Simulation summary

compound	space group	functional	incompressibility [GPa]
SrPd4Bi12	No. 204	r2SCAN+rVV10	70
SrAg2RuF8	No. 10	r²SCAN	48
Y2ScRhGa3Sn2	No. 38	r²SCAN	80
Pd3InAl2	No. 123	r²SCAN	152
Rh4Pt2Sn2B	No. 139	r²SCAN	217
Zr2Ni4GaAl	No. 164	r²SCAN	163
Gd2Re3B6	No. 15	r²SCAN	231
TaFeAs	No. 216	r²SCAN	213
Zr6P2O	No. 12	r²SCAN	147
MgTi2	No. 63	r²SCAN	77
Ca3Al2	No. 15	r²SCAN	34
Ba2RuH6	No. 225	r²SCAN	44
CaNbVO6	No. 163	r²SCAN	117
Mn3Pd4Cu	No. 69	r²SCAN	149
PrSi2	No. 141	r²SCAN	84
La5CS4	No. 87	r²SCAN	84
CaYPt2	No. 123	r²SCAN	88
In4GeSe4	No. 205	r2SCAN+rVV10	33
LaRh6Ge3Sb	No. 187	r²SCAN	180
Ba2MgTaO6	Fm-3m	r²SCAN	127
RhPt2Cu	No. 65	r²SCAN	249
Cs2SeI4	I4/mmm	r2SCAN+rVV10	10
La4AsPTe2	No. 10	r2SCAN+rVV10	67
MnSn4Te5	I4	r2SCAN+rVV10	42